First-principles data

We ran r²SCAN on HSE06 geometries on the hydrogen–lithium complex (H_i–Li_Ga) in hexagonal GaN (charge 0, spin 1/2, about Cs symmetry, nucleus: Ga with 4 N at 1.93 to 1.98 Å and 1 Li at 2.69 Å, 1.98 Å from the atom with the most spin) (remark: the isotropic part lacks core polarization; in a test radical the isotropic part was over 25% off the all-electron value) and found that its isotropic hf interaction constant a of ⁶⁹Ga is -93.3 MHz and its Ga-69 dipolar hyperfine constant A_dip (A∥ = A_iso + 2A_dip) is 1.59 MHz.
When strontium incorporated on the boron sublattice in c-BP is calculated with DD-RSH-CAM (remark: not converged with the cell's size; unreliable, as a larger cell changes the relaxation energy greatly; this method missed its lab check on levels), the Franck–Condon relaxation energy on hole trapping by the -1 charge state is 0.17 eV and the average phonon energy ⟨ħω⟩ for hole trapping at a defect of charge -1 is 53 meV.
We ran HSE06 ΔSCF on r²SCAN+rVV10 geometries on a surface O atom (bonded to H and Hf; accepting an H bond from N; level with the adsorbate-free surface's top heavy atom) beside reacted Zr(NMe2)4 (turned into C8H26N4Zr (with H2 from the slab, on O)) on hydroxylated monoclinic HfO2(-111), with 2.3 terminal OH, 2.3 bridging OH and 2.3 H2O per nm² (coverage 0.76 per nm²) (remark: its lab check passed, but had no case like this; other products may be lower) and found that its E_B(O 1s) (adsorbate-free surface E_vac = 0, calibrated to one experimental line) is 535.48 eV and its E_B(O 1s) − E_B(substrate O 1s) is 0.75 eV.
We ran DFT (r2SCAN) on an O atom (bonded to 3 Ga; to 4 Ga without the defect; 3.03 Å from the defect) at interstitial H (charge +1; as a hydroxyl; nearest metals Ga at 2.3 Å, Ga at 2.3 Å, Ga at 2.5 Å, Ga at 2.5 Å and Ga at 3.1 Å) in amorphous Ga2O3 (remark: not checked against measurements; a learned potential made the glass; without the cell's charged background, about 0.2 eV higher per unit of positive charge; with the core hole its sign may differ) and found that its O 1s BE shift (initial state only) vs. mean O BE of the defect-free film is 0.01 eV and its O 1s binding energy shift in the initial-state approximation, relative to the same atom without the defect is 0.17 eV.
We ran LAK on r²SCAN geometries on c-BN:Si (F-43m) with Si_N on 3.12% of N sites, 2.7×10²¹ cm⁻³ (periodically repeated neutral impurity with 3m point symmetry, at the pure host's r2SCAN lattice constants, SOC not included) (remark: not checked against measurements; another form is close in energy, and other methods may prefer it) and found that its atom-projected weight of Si at the conduction band edge E_C is 4.2 % and its energy of the minority-spin conduction band edge relative to the majority-spin edge is 0.051 eV.
We ran LAK on r²SCAN geometries on a Ga atom (bonded to 5 O; 3.02 Å from the defect) at an O vacancy (charge +2; the missing O was bonded to 2 In and 1 Zn; nearest metals Zn at 2.2 Å, In at 2.3 Å, In at 2.9 Å, Ga at 3.0 Å and In at 3.6 Å) in amorphous InGaZnO_x (In/Ga/Zn molar ratio 10/1/1) (remark: such values missed their lab check; a learned potential made the glass) and found that its ⁷¹Ga C_Q is -9.7 MHz.
We ran HSE06 ΔSCF on r²SCAN+rVV10 geometries on a C atom (in C9H17N2Zr; bonded to 3 H and N; one of 4 alike) of the adsorbed product of the step O-H* + ZrCp(NMe2)3 → O-Zr(C5H5)(NMe2)2* + HNMe2 on amorphous Ta2O5 with 4.7 OH per nm² (coverage 0.79 per nm²) (remark: its lab check passed, but had no case like this; one small patch, and a learned potential made the glass; the surface is metastable, as it has a lower form; the product may have lower forms) and found that its E_B(C 1s) (adsorbate-free surface E_vac = 0, calibrated to one experimental line) is 290.63 eV.
We ran DFT (r2SCAN) on Ru in Fm-3m (isotropic in-plane tensile strain, (100) orientation, out-of-plane lattice spacing optimized) (remark: run without spin, though a magnetic state lies lower at the highest stress) and found that its ε_zz at ε_xx = ε_yy = 0.8% is -0.8 %, its ε_zz at ε_xx = ε_yy = 2% is -1.9 % and its ε_zz at ε_xx = ε_yy = 4% is -3.5 %.
When SiH2I adsorbed on the N(CH3)2-precovered Si-terminated TaSi2(10-12) surface (3.9 N(CH3)2/nm²) (slab cell with a surface area of 1.53 nm²) is calculated with rev-vdW-DF2 (remark: the surface itself rearranges; the layer rearranges into a higher form than its reference, and a lower one may exist; an adsorbed state may be short-lived), the total net Bader charge summed over the adsorbate atoms is -0.78 e, the adsorption-induced work function change is 0.34 eV and the largest harmonic frequency of the adsorbed species is 1541 1/cm.
When the reaction of H3O⁺(aq) with the ScN model cluster Sc(OH)2(H2O)-NHSc(OH)2(H2O) that hydrolyzes the Sc–N bond (3 more waters included explicitly, 1 mol dm⁻³ etchant, proceeds by hydrolysis) is calculated with ωB97M-V/C-PCM//B3LYP-D4 (remark: this method missed its lab check; the metal has fewer neighbors than in many solids, so may react far more easily than its film; the metal may hold too few waters; ωB97M-V's barriers on metals are below measured ones; forms with a further bridge, which can be much lower, were left out), the ΔG‡ at 25 °C (maximum rise in G from the reactants or any prior minimum) is 53.1 kJ/mol and the log10 k (Eyring, per bond, k in s⁻¹, 25 °C, 1 M etchant) is 3.5.
We ran HSE06-D3(BJ)//r²SCAN+rVV10 with a CCSD(T) cluster correction on the reaction CH2CH(CH3)2* → H* + CH2C(CH3)2(g) (β-hydride elimination; the group's β H atom goes to the Ge atom that bore the alkyl) at the two atoms of one dimer (Ge-CH2CH(CH3)2 and Ge-H) on otherwise H-terminated Ge(001)-(2×1) (in-plane supercell area 2.56 nm²) (remark: not checked against measurements) and found that its net reaction energy to the desorbed, separated products is 1.46 eV, its reaction energy to the adsorbed products, before desorption is 1.13 eV and its energy of desorption of the gaseous product is 0.33 eV.
When a Ga atom (bonded to 4 O; 3.98 Å from the defect) at interstitial H (charge -1; as H on metal; nearest metals Zn at 1.6 Å, In at 1.9 Å, In at 3.0 Å, In at 3.4 Å and In at 3.5 Å) in amorphous InGaZnO_x (In/Ga/Zn molar ratio 3/1/1) is calculated with LAK on r²SCAN geometries (remark: such values missed their lab check; a learned potential made the glass; usually not the lowest form at this charge), the ⁷¹Ga C_Q is 10.0 MHz.
We ran harmonic transition-state theory on rev-vdW-DF2 on the reaction CH3I* → CH3* + I* on Si/Ti-terminated C54-TiSi2(131) (axes a < b < c) (remark: this method missed its lab check on barriers) and found that its log10 of the forward rate coefficient in s⁻¹ at 200 °C is 9.0, its log10 of the forward rate coefficient in s⁻¹ at 300 °C is 9.5, its log10 of the forward rate coefficient in s⁻¹ at 400 °C is 9.9, its log10 of the backward rate constant in site⁻¹ s⁻¹ at 300 °C and unit coverages is -3.1 and its common logarithm of the reaction probability per molecule striking the surface from the gas at 300 °C is 0.0.
We ran G0W0@ωB97X-D3(BJ)//ωB97X-D3(BJ) on gaseous SiMe2(CF3) (name: dimethyl(trifluoromethyl)silicon) (remark: not checked against measurements) and found that its negative of the energy of occupied level 7 relative to vacuum, counted from the highest, degenerate levels grouped is 14.8 eV, its negative of the energy of occupied level 8 relative to vacuum, counted from the highest, degenerate levels grouped is 14.9 eV, its negative of the energy of occupied level 9 relative to vacuum, counted from the highest, degenerate levels grouped is 15.0 eV, its negative of the energy of occupied level 10 relative to vacuum, counted from the highest, degenerate levels grouped is 15.2 eV, its negative of the energy of occupied level 11 relative to vacuum, counted from the highest, degenerate levels grouped is 15.4 eV and its negative of the energy of occupied level 12 relative to vacuum, counted from the highest, degenerate levels grouped is 15.4 eV.
We ran HSE06 on r²SCAN geometries on an O atom (bonded to 1 In and 3 Zn; 2.67 Å from the defect) at an O vacancy holding two H (charge +2; as one H on metal and a hydroxyl; the missing O was bonded to 1 In and 3 Zn; nearest metals Zn at 1.9 Å, Zn at 2.0 Å, In at 2.2 Å, Zn at 2.2 Å and Zn at 2.8 Å) in amorphous indium zinc oxide with an atomic In:Zn ratio of 1:2 (remark: such values missed their lab check; a learned potential made the glass) and found that its ¹⁷O quadrupolar coupling constant C_Q is 2.40 MHz.
When the reaction CHCHCCH* → CHCCHC* + H* on Rh(100) is calculated with harmonic transition-state theory on rev-vdW-DF2 (remark: this method missed its lab check on barriers), the log10 of the forward rate coefficient in s⁻¹ at 200 °C is 6.9, the log10 of the forward rate coefficient in s⁻¹ at 300 °C is 8.0, the log10 of the forward rate coefficient in s⁻¹ at 400 °C is 8.8 and the log10 of the backward rate constant in site⁻¹ s⁻¹ at 300 °C and unit coverages is 7.3.
We ran ωB97M-V/SMD//B3LYP-D4 on TS2 of the HF2⁻-mediated Si-Si bond cleavage in water for the silicon model cluster SiF3-Si(OH)3 (3 further explicit waters, etchant at 1 mol/L, associative path; at this point: Si-F forms and H transfer) and found that its WBI of the Si–Si bond to the leaving group is 0.80, its IAO partial charge of the central Si is 1.60 e, its IAO charge on the leaving Si is 1.41 e and its Si-F Wiberg bond order (forming bond) is 0.14.
When indium incorporated on the silicon sublattice in 3C-SiC in F-43m (net charge -1 e) is calculated with r²SCAN + T-matrix (remark: not checked against measurements; the defect's scattering is probably a little low; a charged defect's resonance can depend on the cell's size), the frequency of the lowest phonon-scattering resonance, sharp or broad, determined from scattering phase shifts is 4.5 THz.
We ran HSE06-D3(BJ)//r²SCAN+rVV10 on the reaction InCH3(g) → InCH3* (adsorption of a growth species) on clean (111) surface of silicon in its 2×2 adatom reconstruction (in-plane supercell area 1.54 nm²) (remark: not checked against measurements; includes a rearrangement of the surface) and found that its energy of adsorption (negative when energetically favourable) is -2.18 eV.
We ran r²SCAN ΔSCF on r²SCAN+rVV10 geometries on a surface O atom (bonded to 2 Zr, and to Si of the adsorbate; accepting an H bond from O; 0.1 Å below the adsorbate-free surface's top heavy atom) beside reacted SiMe3Cl (split into C3H9Si (on O) and Cl (on Zr)) on hydroxylated m-ZrO2(001) slab with 7.5 bridge-bonded OH per nm² of surface (adsorption density 0.93 nm⁻²) (remark: its lab check passed, but had no case like this; other products may be lower) and found that its E_B(O 1s) (adsorbate-free surface E_vac = 0, calibrated to one experimental line) is 535.96 eV, its E_B(O 1s) − E_B(substrate O 1s) is 0.94 eV, its initial-state contribution to the O 1s core-level shift relative to the substrate peak is 0.39 eV and its final-state (screening) contribution to the O 1s binding energy shift from the substrate line is 0.55 eV.
When a C atom (bonded to 3 F and C; C-F 1.33 to 1.37 Å, C-C 1.53 Å) of intact adsorbed hexafluoroacetylacetone (enol) on bare MgO(100) (coverage 0.71 per nm²) is calculated with r²SCAN+rVV10 (remark: at best metastable, as a reacted form is lower; a bond of the surface opens), the height above the topmost non-hydrogen atom of the adsorbate-free surface is 3.3 Å.
When diffusion of interstitial gold in TiTaN2 in I41/amd (chemically ordered alloy) is calculated with DFT (r2SCAN), the Bader charge of Au in the lowest-energy configuration is -1.04 e, the local magnetic moment on Au in the most stable configuration is 0 μ_B, the relaxation volume in the lowest-energy state is 28.8 Å3, the shortest Au–Ti interatomic distance in the most stable configuration is 2.42 Å, the shortest Au–Ta interatomic distance in the most stable configuration is 2.49 Å and the shortest Au–N interatomic distance in the most stable configuration is 2.63 Å.
We ran PBEsol ΔSCF on r²SCAN+rVV10 geometries on a C atom (in C2H5Ga; bonded to 2 H, C and Ga) of reacted GaEt3 (split into C2H5Ga (on Ta), C2H5 (on Ta), C2H4 (on Ta) and H (on Ta)) on clean Ta(110) (adsorption density 0.81 nm⁻²) (remark: not checked against measurements; other products may be lower; a charge-transfer final state, so the main line may lie higher) and found that its core-level C 1s binding-energy shift (relative to C bonded to 2 H, C and Ga in gaseous GaEt3, after adding the adsorbate-free surface's work function) is -0.75 eV.
When an O atom (bonded to 1 In and 2 Ga at 1.81 to 2.14 Å) in amorphous indium gallium oxide with an atomic In:Ga ratio of 1:1 (pristine, quenched model 6) is calculated with DFT (r2SCAN) (remark: such values missed their lab check; a learned potential made the glass; the sign means little, as η is near 1), the ¹⁷O quadrupolar coupling constant C_Q is 4.59 MHz and the quadrupole asymmetry parameter η is 0.95.
When an H interstitial near the HfO2/GaN(0001) interface (HfO2/GaN(000-1) (N face) interface 2, 0.1 Å into the GaN, 1 N bonded at q = +1, 2 Hf bonded at q = -1) is calculated with TASK (remark: one site in one model; the same calculation in HSE06 missed its lab check), the energy of the +1/-1 transition level relative to the valence-band edge of GaN is 2.47 eV.
We ran DFT (r2SCAN) on a vacancy of Zn in zinc-blende ZnS in F-43m (net spin 0 μB at charge 0 and 1 μB at charge -1) (remark: the spin is unsure; one charge is never the lowest (negative U); less sure for a partly filled level; from an extrapolated curve; such values missed their lab check) and found that its E(q = 0, R_eq of q = -1) − E(q = 0, R_eq of q = 0) is 1.34 eV.
We ran rev-vdW-DF2//r²SCAN+rVV10 on the reaction O-H* + Ta(NtBu)(NMe2)3 → O-Ta(NtBu)(NMe2)2* + HNMe2 (first ligand exchange) on hydroxylated α-Al2O3(0001) slab carrying 15.3 bridging OH groups per square nanometre (A_cell = 1.37 nm²) (remark: not checked against measurements; other bonds change too) and found that its E_rxn (non-interacting reactants to non-interacting products) is -1.40 eV.
We ran harmonic transition-state theory on optB88-vdW//rev-vdW-DF2 on bond scission in RuCl2(CO)3* to give RuCl2(CO)2* and CO* on Al-terminated RuAl(100) with a pre-existing Cl adlayer of 3.7 atoms per nm² (slab cell with a surface area of 1.07 nm²) (remark: the same calculation in rev-vdW-DF2 missed its lab check on clean surfaces' barriers; the search may have missed a lower arrangement of the layer; may be too fast, as any rise to the separated fragments isn't counted) and found that its log10 of the forward rate coefficient in s⁻¹ at 200 °C is -0.1, its log10 of the forward rate coefficient in s⁻¹ at 300 °C is 1.9, its log10 of the forward rate coefficient in s⁻¹ at 400 °C is 3.4 and its log10 of the reactive sticking probability at 300 °C, assuming no blocking by the layer is 0.0.
When technetium incorporated on the aluminum sublattice in wurtzite AlN (N↑ − N↓ equivalent to 5 μB at q = -1 and 4 μB at q = -2) is calculated with HISS, the ΔQ (-1/-2) is 2.66 amu^½ Å and the max. atomic displacement, -1/-2 is 0.24 Å.
We ran collision-limit rate theory on PBE0-D3(BJ)//ωB97X-D3(BJ) on the gas-phase oxidative addition Pt(CH3)2(CO) + SiH2Cl2 → PtH(SiHCl2)(CH3)2(CO) (remark: the same calculation in ωB97M-V missed its lab check on rates; no saddle was found, and the real rate may be far lower; may be far slower at low pressure; the bond is only partly broken in the product) and found that its upper limit to log₁₀ k at 100 °C (high-pressure limit, k in cm³ molecule⁻¹ s⁻¹) is -9.6, its upper limit to log₁₀ k at 200 °C (high-pressure limit, k in cm³ molecule⁻¹ s⁻¹) is -9.5, its upper limit to log₁₀ k at 300 °C (high-pressure limit, k in cm³ molecule⁻¹ s⁻¹) is -9.5 and its upper limit to log₁₀ k at 400 °C (high-pressure limit, k in cm³ molecule⁻¹ s⁻¹) is -9.5.
When the reaction O-H* + Sn(NEtMe)4 → O-Sn(NEtMe)3* + HNEtMe (first ligand exchange) on hydroxylated rutile SnO2(110) at terminal and bridging OH coverages of 4.7 and 4.7 per nm² (in-plane supercell area 1.29 nm²) is calculated with r²SCAN+rVV10 (remark: this method missed its lab check on barriers; a barrierless path may exist; a lower path may exist; crowded by its periodic images; other bonds change too; sensitive to the slab's thickness), the forward reaction barrier from the adsorbed state is 0.00 eV, the ΔE‡ measured from the infinitely separated reactants is -1.07 eV and the energy barrier of the reverse surface reaction, from adsorbed products is 0.92 eV.
We ran ωB97M-V//r²SCAN+rVV10 on XeF2 adsorbed on fluorinated bixbyite In2O3(111), with 3.4 bridging F per nm² (coverage 0.56 per nm², intact) (remark: not checked against measurements; at best metastable, as a reacted form is lower in r2SCAN+rVV10) and found that its adsorption energy, defined as E(adsorbate/surface) − E(surface) − E(free adsorbate) is -0.89 eV.